Simulation summary

orthorhombic InSbS3 in #62
functional: an optimally tuned hybrid (PBE-based, with a spin-orbit correction)
calculated optimally tuned hybrid-functional separation between the lowest direct gap and the fundamental gap: 0.15 eV